Q: What does r2SCAN meta-GGA give for Sm$_{2}$YAu$_{3}$Sb$_{4}$ in Cc, #9?
A: The enthalpy of formation is -1.0 eV/atom.

Task: estimate the DFT (PBEsol) result for HfGeTe in P4/nmm, #129.
Answer: enthalpy of formation -0.7 eV/atom